We ran r2SCAN+rVV10 on a C atom (in C3H9O4Si; bonded to 2 H, O and C) of the adsorbed product of the step O-SiHMe(OEt)* + O3 → O-SiH(OEt)(OOOMe)* (earlier: SiHMe(OEt)2 binds at O-H and loses OEt as EtOH) on α-cristobalite SiO2(101) with 4.9 single silanols per nm² (coverage 0.61 per nm²) (remark: the product may have lower forms) and found that its interatomic distance between bonded C and H atoms is 1.09 Å, its interatomic distance between bonded C and O atoms is 1.44 Å, its length of the C–C bond is 1.51 Å and its height above the topmost non-hydrogen atom of the adsorbate-free surface is 2.1 Å.